{"compound": "Sc5Hf5Sn6", "space_group": "Amm2, no. 38", "method": "r²SCAN", "shortest Sc–Sn distance [Å]": 2.86, "shortest Hf–Sn distance [Å]": 2.87, "shortest Sc–Sc bond length [Å]": 2.90}
{"compound": "Ca2YbSbBr3", "space_group": "P4/mmm, no. 123", "method": "r2SCAN+rVV10", "shortest Ca–Br distance [Å]": 3.02, "shortest Ca–Sb distance [Å]": 3.02, "shortest Yb–Br distance [Å]": 3.02}
{"compound": "CaPdF5", "space_group": "C2/c, no. 15", "method": "r²SCAN", "shortest Pd–F distance [Å]": 1.93, "shortest Ca–F distance [Å]": 2.20}
{"compound": "Mg2MnRh3", "space_group": "Cmmm, no. 65", "method": "r²SCAN", "shortest Mn–Rh distance [Å]": 2.60, "shortest Mg–Rh distance [Å]": 2.63}
{"compound": "EuAl2AmO6", "space_group": "Imm2, no. 44", "method": "r²SCAN", "shortest Al–O distance [Å]": 1.88, "shortest Am–O distance [Å]": 2.35, "shortest Eu–O distance [Å]": 2.36}
{"compound": "NbSeSBr2", "space_group": "P-1, no. 2", "method": "r2SCAN+rVV10", "shortest Se–S distance [Å]": 2.16, "shortest Nb–S distance [Å]": 2.48, "shortest Nb–Br distance [Å]": 2.74}
{"compound": "CuGe3P4", "space_group": "Pmn2_1, no. 31", "method": "r²SCAN", "shortest Cu–P distance [Å]": 2.25, "shortest Ge–P distance [Å]": 2.35}
{"compound": "MgZnSn", "space_group": "P6_3mc, no. 186", "method": "r²SCAN", "shortest Zn–Sn distance [Å]": 2.72, "shortest Mg–Zn distance [Å]": 2.81}